Simulation summary

| compound | case | method | remark | result |
|---|---|---|---|---|
| α-cristobalite SiO2(101) at a hydroxyl coverage of 4.9 nm⁻² (one OH per silanol Si) | reaction O-SiH3* + NH2 → O-SiH2* + NH3 (hydrogen abstraction by a radical; following O-H* + SiH3(NiPr2) → O-SiH3* + HNiPr2; the grafted Si is bonded to one O of the surface), simulation cell of area 1.63 nm² | r2SCAN+rVV10 | not checked against measurements; no other adsorption site was searched | E(pre-reaction complex) − E(surface) − E(gas-phase reactant) -0.49 eV |
| Si(001)-(2×1):H | reaction GeCl2(g) + H* → GeHCl2* (insertion in a surface bond) at a surface Ge atom next to Ge, simulation cell of area 2.36 nm² | rev-vdW-DF2//r2SCAN+rVV10 | not checked against measurements | E(pre-reaction complex) − E(surface) − E(gas-phase reactant) -0.61 eV; ΔE from reactants at infinite separation to product -0.88 eV |
| bare Si(001)-2×1 surface | reaction SiH3Cl(g) → SiH2Cl* + H* (dissociative adsorption) at neighbouring atoms of two dimers in one row (bare Si and bare Si), surface supercell of 2.36 nm² | HSE06-D3(BJ)//r2SCAN+rVV10 | not checked against measurements | adsorption energy before reaction, E(adsorbed) − E(separated) -0.60 eV |
| NH2/NH-terminated β-Si3N4(0001) (6.0 NH2 nm⁻², 6.0 NH nm⁻²) | reaction N-H* + SiH4 → N-SiH3* + H2 (first ligand exchange), surface supercell of 1.50 nm² | r2SCAN+rVV10 | not checked against measurements | adsorption energy before reaction, E(adsorbed) − E(separated) -0.23 eV; energy of reaction between isolated reactants and isolated products -0.58 eV; reaction energy to the adsorbed product state, referenced to the separated reactants, before desorption -0.63 eV; energy needed to release the adsorbed product into the gas phase 0.06 eV |
| otherwise H-terminated Si0.75Ge0.25(001)-(2×1), coherently strained to Si (−1.0% strain) | reaction Si2H6(g) → SiH3* + SiH3* (dissociative adsorption) at the two atoms of one dimer (bare Ge and bare Ge), surface supercell of 2.36 nm² | RPBE//r2SCAN+rVV10 | not checked against measurements; one random arrangement of the alloy | adsorption energy before reaction, E(adsorbed) − E(separated) 0.21 eV; overall reaction energy, from the separated reactants to the product -1.28 eV |
| (001)-oriented SnF4 surface | ligand transfer F* + Al(CH3)3 → CH3* + AlF(CH3)2, which hands CH3 to a top Sn atom (originally bonded to 6 F), cell area 1.65 nm² | r2SCAN+rVV10 | not checked against measurements; its electronic state is in doubt | E_ads of the reactant prior to reaction (more negative = stronger binding) -0.76 eV |
| NH2/H-terminated AlN(10-10) (one NH2 per surface Al, one H per surface N) | reaction N-AlMe2* + NH2 → N-AlMe(CH2)* + NH3 (hydrogen abstraction by a radical; following N-H* + AlMe3 → N-AlMe2* + CH4; the grafted Al is bonded to one N and one NH2 of the surface), simulation cell of area 0.93 nm² | r2SCAN+rVV10 | not checked against measurements; no other adsorption site was searched | E(pre-reaction complex) − E(surface) − E(gas-phase reactant) -0.19 eV |
| aminated monoclinic HfO2(001), with 3.8 bridging NH2 and 3.8 bridging OH per nm² | reaction N-H* + MoO2Cl2 → N-MoO2Cl* + HCl (first ligand exchange), surface supercell of 1.06 nm² | rev-vdW-DF2//r2SCAN+rVV10 | not checked against measurements | adsorption energy before reaction, E(adsorbed) − E(separated) -1.52 eV; energy of reaction between isolated reactants and isolated products 0.30 eV; energy change from the separated reactants to the separated products, at the energetically preferred site found -0.32 eV; reaction energy to the adsorbed product state, referenced to the separated reactants, before desorption -0.22 eV; energy needed to release the adsorbed product into the gas phase 0.52 eV |
| clean Ge(001)-2×1 at an in-plane strain of −1.5% | reaction SiH4(g) → SiH3* + H* (dissociative adsorption) at the two atoms of one dimer (bare Ge and bare Ge), surface supercell of 2.48 nm² | rev-vdW-DF2//r2SCAN+rVV10 | not checked against measurements | adsorption energy before reaction, E(adsorbed) − E(separated) -0.27 eV; overall reaction energy, from the separated reactants to the product -1.10 eV |
| Cl-covered Si(001)-2×1, with one C atom just under the site | reaction H2(g) + Cl* → H* + HCl(g) (exchange with a surface group; the two bonds swap partners) at a surface Si atom, 2.36 nm² cell | ωB97M-V//r2SCAN+rVV10 | not checked against measurements | adsorption energy before reaction, E(adsorbed) − E(separated) -0.04 eV; energy of reaction between isolated reactants and isolated products 0.70 eV; reaction energy to the adsorbed product state, referenced to the separated reactants, before desorption 0.55 eV; energy needed to release the adsorbed product into the gas phase 0.15 eV |
| clean rutile TiO2(110) surface | etch step COF2(g) → COF (on 1 O) + F (on 1 Ti) (COF2 breaking its C-F bond), cell area 1.15 nm² | r2SCAN+rVV10 | not checked against measurements; sensitive to the slab's thickness | E_ads of the reactant prior to reaction (more negative = stronger binding) -0.75 eV; reaction energy ΔE_r from the isolated reactants to the product -1.85 eV |